First-principles data

Calculations on the (110) surface of Nb5Mo3 (space group P4/mmm) (11.3 Å film) with HSE06 hybrid DFT (remark: doubtful: it includes the strain energy of another functional's geometry) yield a surface energy of 2.66 J/m². With r2SCAN meta-GGA, we obtain for the (110) surface plane of MgCa₄ (space group No. 87) (13.6 Å thick) a surface energy of 0.54 J/m². With r2SCAN meta-GGA, we obtain for the (010) surface plane of GaInAuCa (space group No. 36) (5.3 Å thick) a surface energy of 0.76 J/m². With PET-OMat-S (machine-learned potential), we obtain for the (11-20) surface of LaYSeS (space group R3m) (16.1 Å film) a surface energy of 0.85 J/m². Calculations on the (101) surface plane of Fe₂MnF₈ (space group No. 121) (8.7 Å thick) with CHGNet 0.3.0 (machine-learned potential) (remark: not the ground state) yield a surface energy of 0.42 J/m². Calculations on the (010) surface plane of ZnTlLiSe₂ (space group No. 12) (6.2 Å thick) with DFT (PBEsol) yield a surface energy of 0.39 J/m². With rev-vdW-DF2, we obtain for the (0001) surface plane of AlTaSi (space group No. 153) (13.5 Å thick) (remark: doubtful: it includes the strain energy of another functional's geometry) a surface energy of 2.23 J/m². With TM, we obtain for the (110) surface of CrFeSi (space group F-43m) (9.4 Å film) a surface energy of 3.24 J/m².